Calculated properties

Calculations on a lone W adatom on the Pt-alloyed Ru(0001) surface, with Pt in 25% of top-layer sites with r2SCAN+rVV10 (remark: the added element's arrangement is assumed) yield a closest Ru separation at the diffusion saddle point (lowest-barrier hop) of 2.18 angstrom, a height above the topmost atom of the clean surface at the saddle point of the lowest-barrier hop of 1.65 angstrom, a Bader charge at the transition state for the most favourable hop of 0.61 e and an abs(ms) of the adatom from Hirshfeld partitioning, saddle point of the lowest-barrier hop of 0.00 μB.
With DFT-PBEsol, we obtain for the W monomer on a monolayer of Ru strained pseudomorphically to Pt(111) (remark: the adatom is metastable, as it's lower once it enters or rearranges the surface; the added element's arrangement is assumed) a distance to the closest Ru atom at the energetically most favorable site of 2.33 angstrom, a perpendicular height over the clean surface's highest atom, in the most favorable site of 1.55 angstrom, a net atomic charge from Bader analysis at the most stable site of 0.57 e and an absolute Hirshfeld spin moment of the adatom at its most stable site of 0.00 μB.
With rev-vdW-DF2, we obtain for Fe_1 on clean RuAl(110) a closest Ru separation at the diffusion saddle point (lowest-barrier hop) of 2.27 angstrom, a height above the topmost atom of the clean surface at the saddle point of the lowest-barrier hop of 1.82 angstrom, a Bader charge at the transition state for the most favourable hop of -0.09 e and an abs(ms) of the adatom from Hirshfeld partitioning, saddle point of the lowest-barrier hop of 3.08 μB.